DFT results

compound, symmetry, system, theory, remark, isotropic ³¹P hyperfine coupling constant [MHz], ³¹P anisotropic hyperfine coupling constant b (A∥ = a + 2b) [MHz]
zinc-blende InP, F-43m, "O on P's site next to interstitial H, charge +1, spin 1/2, about C3v symmetry, nucleus: P with 4 In at 2.54 to 2.56 Å, 3.98 Å from the atom with the most spin, mean of 3 alike", r²SCAN on HSE06 geometries, this charge is never the stable one; the isotropic part lacks core polarization, 71.1, 18.5